According to rev-vdW-DF2, the reaction CH3Cl* → CH3* + Cl* on Al/Ni-terminated NiAl(110) (remark: not checked against measurements) has a reaction energy E_rxn, non-interacting separate adsorbates of -0.80 eV.
At the rev-vdW-DF2 level, the reaction Mo((CH3)3CNH)(NH)* → Mo((CH3)3CNH2)N* on Mo/N-terminated β-Mo2N(001) (remark: this method puts whole depositions too far uphill) shows a reaction energy E_rxn, non-interacting separate adsorbates of 0.77 eV.
At the RPBE//rev-vdW-DF2 level, H* + Nb(CH3O)2* → CH3OH* + Nb(CH3O)* on Si-terminated NbSi2(10-12) (remark: this method puts whole depositions too far uphill) shows a reaction energy E_rxn, non-interacting separate adsorbates of 0.75 eV.
At the rev-vdW-DF2//r²SCAN+rVV10 level, the reaction RuO4 → Ru* + O* + O* + O* + O* on clean (110) facet of Mo (slab cell with a surface area of 1.12 nm²) (remark: not checked against measurements) shows a ΔE, separated reactants → adsorbed products, annealed surface of -12.92 eV.
At the rev-vdW-DF2 level, CH3CH(CH3)NCCHNC(C)CH3* dissociation into CH3CH(CH3)NCCHN* and CH3CC* on the Al/Co-terminated CoAl(110) surface (remark: not checked against measurements) shows a reaction energy E_rxn, non-interacting separate adsorbates of 0.05 eV.
At the rev-vdW-DF2 level, CCCC* → 2 C2* on Al/Sc-terminated Al3Sc(111) (remark: not checked against measurements; the surface itself rearranges) shows a reaction energy E_rxn, non-interacting separate adsorbates of -0.57 eV.
According to rev-vdW-DF2//r²SCAN+rVV10, the etch step (*O)(*Si)(*SiH)SiH + H(g) → (*Si)(*SiH)SiH2 + *O• (H• breaking the Si-O back bond, from the Si side; O inserted in one of its back bonds) on H-terminated Si(100)-(2×1) (one H per dimer atom) (1.18 nm² slab model) (remark: not checked against measurements; other bonds change too) has a reaction energy from separated reactants to product of -0.62 eV.
At the PBE0-D3(BJ) on r²SCAN+rVV10 geometries level, the reaction Si-H + HBr → Si-Br + H2 of one molecule with one Si-H bond in hydrogenated amorphous silicon carbonitride (a-SiCN:H, 39 at.% H, Si36N22C28H54 cell) (minimum encountered when sampling such bonds) (remark: the same calculation in r2SCAN+rVV10 missed its lab check on reaction energies; the glass is a bond-switching model) shows a net reaction energy (zero at infinitely separated molecule and glass, byproduct evolved as free gas, exothermic negative) of -1.20 eV.
According to r²SCAN+rVV10, the reaction O-H* + O-Sn(NMe2)3* → (O)2Sn(NMe2)2* + HNMe2 (later ligand exchange; following O-H* + Sn(NMe2)4 → O-Sn(NMe2)3* + HNMe2; the grafted Sn is bonded to two O of the surface) on amorphous InGaZnO4 with an areal OH density of 6.9 groups/nm² (lateral cell area of 1.16 nm²) (remark: not checked against measurements; one patch of a glass that a learned potential made; other bonds change too) has a ΔE to the non-interacting products (reaction energy) of 2.60 eV, a ΔE_rxn (adsorbed products, before desorption) of 0.78 eV and a desorption energy of the gaseous product of 1.82 eV.
According to RPBE//r²SCAN+rVV10, the reaction MoO2Br2 → MoO2Br* + Br* on clean (0001) facet of Co (slab cell with a surface area of 0.84 nm²) (remark: not checked against measurements) has a ΔE, separated reactants → adsorbed products, annealed surface of -1.09 eV.
At the optB88-vdW//rev-vdW-DF2 level, H2* → 2 H* on Co/Si-terminated CoSi(100) (remark: not checked against measurements) shows a reaction energy E_rxn, non-interacting separate adsorbates of 0.20 eV.
According to optB88-vdW//r²SCAN+rVV10, the reaction O-H* + HfCl4 → O-HfCl3* + HCl at a full inhibitor layer of acetylacetone (enol) (bound by Hacac + OH* → C5H7O2* + H2O; 2.5 per nm²) on non-crystalline RuO2 skin on Ru(0001) carrying 3.8 OH groups per nm² (native oxide of ruthenium, modelled) (slab cell with a surface area of 1.57 nm²) (remark: not checked against measurements; its electronic state is in doubt; one patch of a glass that a learned potential made) has a ΔE_rxn (separated reactants → separated products) of -1.41 eV.
According to RPBE//rev-vdW-DF2, CH3C(C)C(C)CH2* dissociation to CH2C(C)C(C)CH2* + H* at the (0001) surface of ruthenium (remark: not checked against measurements) has a reaction energy E_rxn, non-interacting separate adsorbates of 0.23 eV.
According to r²SCAN on r²SCAN+rVV10 geometries, the reaction Si-O + HF → Si-F + H-O of one molecule with one Si-O bond in organosilicate glass (SiCOH) with 25% of the bridging O atoms replaced by CH2 (Si32C16O48H32 supercell) (averaged over 3 representative bonds) (remark: the same calculation in r2SCAN+rVV10 missed its lab check on reaction energies; the glass is a bond-switching model) has a ΔEr with respect to the isolated gas molecule and the empty glass host (exothermic if < 0) of 0.47 eV.
According to rev-vdW-DF2, the loss of one Br atom from adsorbed Ti(NH2)Br4 to the N/Ti-terminated TiN(100) surface, leaving Ti(NH2)Br3* and Br* (remark: this method puts whole depositions too far uphill) has a reaction energy E_rxn, non-interacting separate adsorbates of -0.88 eV.
At the ωB97M-V//r²SCAN+rVV10 level, the reaction PhPO3H2 → C6H6O3P* + H* (by O-H scission; PhPO3H2 = phenylphosphonic acid) on a-Al2O3 slab with 7.2 surface OH per nm² (slab cell with a surface area of 1.11 nm²) (remark: not checked against measurements; one patch of a glass that a learned potential made; other bonds change too; the slab has a lower form) shows a ΔE, separated reactants → adsorbed products, annealed surface of -2.53 eV.
At the rev-vdW-DF2 level, the reaction Al(C2H5)(Cp)* → Al(Cp)* + C2H5* on Al/Ir-terminated IrAl(110) (remark: this method puts whole depositions too far uphill) shows a reaction energy E_rxn, non-interacting separate adsorbates of 0.42 eV.
According to optB88-vdW//rev-vdW-DF2, the elementary step *Al(Me-amd)Cl2 → *Al(Me-amd)Cl + *Cl on RhAl(110) (Al/Rh-terminated) (Me-amd: N,N'-dimethylacetamidinate) (remark: this method puts whole depositions too far uphill) has a reaction energy E_rxn, non-interacting separate adsorbates of -0.12 eV.
According to r²SCAN+rVV10//rev-vdW-DF2, the bond-breaking step BH3* → BH2* + H* on boron-precovered rhodium (111), 23.8 B nm⁻² (lateral cell area: 1.01 nm²) (remark: not checked against measurements; the surface itself rearranges; the layer rearranges into a lower form than its reference; an adsorbed state may be short-lived; the layer has a lower arrangement that the search missed; the slab's lower magnetic state isn't used) has a reaction energy E_rxn, non-interacting separate adsorbates of 0.11 eV.
At the rev-vdW-DF2//r²SCAN+rVV10 level, the reaction O-H* + SiH3Me → O-SiH2Me* + H2 (SiH3Me = methylsilane) on NH2/OH/NH-terminated amorphous Si2N2O (1.7, 3.4 and 3.4 groups/nm², respectively) (slab cell with a surface area of 1.18 nm²) (remark: not checked against measurements; its edge-sharing tetrahedra may be unusually reactive; one patch of a glass that a learned potential made; the gaseous product is hardly bound there; the slab has a lower form) shows a final-state energy with products adsorbed, relative to reactants at infinite separation of -0.99 eV.
According to optB88-vdW//rev-vdW-DF2, loss of one Cl atom from adsorbed WOCl3 to the surface, forming WOCl2* and Cl*, on Si-terminated WSi2(112) in the tetragonal phase (remark: this method puts whole depositions too far uphill; the surface itself rearranges) has a reaction energy E_rxn, non-interacting separate adsorbates of -0.74 eV.
According to r²SCAN+rVV10//rev-vdW-DF2, surface decomposition of HN(CH3)2* to N(CH3)2* + H* on the Al termination of Al3Ti(110) (remark: not checked against measurements) has a reaction energy E_rxn, non-interacting separate adsorbates of -0.11 eV.
At the HSE06-D3(BJ)//r²SCAN+rVV10 level, the reaction Si-H* + PCl3 → Si-Cl* + PHCl2 on 2×1 reconstruction of the Si0.5Ge0.5 (100) surface terminated with one hydrogen per dimerized atom (slab cell with a surface area of 1.22 nm²) (remark: not checked against measurements; one random arrangement of the alloy) shows a final-state energy with products adsorbed, relative to reactants at infinite separation of -1.07 eV, a ΔE_rxn (separated reactants → separated products) of -0.68 eV and a desorption energy of the gaseous by-product of 0.39 eV.
According to optB88-vdW//rev-vdW-DF2, the dissociation of MoCl2* into MoCl* and Cl* on Si-terminated hexagonal MoSi2(10-11) (remark: this method puts whole depositions too far uphill; a bond is so stretched that an adsorbate may be little more than its pieces) has a reaction energy E_rxn, non-interacting separate adsorbates of -0.36 eV.
At the RPBE//rev-vdW-DF2 level, cyclo[CCHCHCHCHCH]_ad → CHCHCHCHCHC_ad on the (111) surface of Ni (remark: not checked against measurements) shows a reaction energy E_rxn, non-interacting separate adsorbates of 0.20 eV.
At the rev-vdW-DF2//r²SCAN+rVV10 level, the reaction O-H* + Ru(EtCp)(NC4H4) → O-Ru(EtCp)* + pyrrole (Ru(EtCp)(NC4H4) = (ethylcyclopentadienyl)(pyrrolyl)ruthenium) at a full inhibitor layer of acetic acid (bound by AcOH + OH* → C2H3O2* + H2O; 3.4 per nm²) on a-SiO2 slab with 4.1 surface OH per nm² (slab cell with a surface area of 1.45 nm²) (remark: not checked against measurements; one patch of a glass that a learned potential made; the separated products may be too high; the slab has a lower form) shows a ΔE_rxn (separated reactants → separated products) of 0.99 eV.
According to optB88-vdW//rev-vdW-DF2, the reaction SiH* → H* + Si* on Si-terminated TaSi2(10-12) (remark: not checked against measurements) has a reaction energy E_rxn, non-interacting separate adsorbates of -0.04 eV.
According to RPBE//rev-vdW-DF2, the reaction Ir(acac)(CO)2* + O* → Ir(CH3C(O)CC(CH3)O)(CO)2* + OH* on Ir(211) (acac: acetylacetonate) (remark: this method puts whole depositions too far uphill) has a reaction energy E_rxn, non-interacting separate adsorbates of -0.30 eV.
According to rev-vdW-DF2, CH2CH* dissociation to CH2C* + H* at the (110) surface of tungsten (remark: not checked against measurements) has a reaction energy E_rxn, non-interacting separate adsorbates of -0.20 eV.
According to HSE06-D3(BJ)//r²SCAN+rVV10, the reaction [C4H9S]* + MoO2Cl2 → Cl* + [C4H9S]MoO2Cl at a full inhibitor layer of butanethiol (bound by BuSH + OH* → C4H9S* + H2O; 3.1 per nm²) on a-Ta2O5 slab with 4.7 surface OH per nm² (slab cell with a surface area of 1.27 nm²) (remark: not checked against measurements; one patch of a glass that a learned potential made; the slab has a lower form) has a final-state energy with products adsorbed, relative to reactants at infinite separation of -1.35 eV and a ΔE_rxn (separated reactants → separated products) of 0.09 eV.
At the r²SCAN+rVV10 level, the reaction Si-O + HF → Si-F + H-O of one molecule with one Si-O bond in organosilicate glass (SiCOH) with one methyl group to three Si (modelled as Si30C10O55H30) (at one 1.63 Å bond picked for a low product, with the attacked Si bonded to 3 O and 1 C, and the leaving O to 2 Si at an angle of 151° to the bond) (remark: this method missed its lab check on reaction energies; the glass is a bond-switching model) shows a ΔEr with respect to the isolated gas molecule and the empty glass host (exothermic if < 0) of -0.98 eV.
According to optB88-vdW//rev-vdW-DF2, the reaction Al(CH3)3* + CuCl* → Al(CH3)3Cl* + Cu* on Cu(111) (remark: this method puts whole depositions too far uphill) has a reaction energy E_rxn, non-interacting separate adsorbates of 0.18 eV.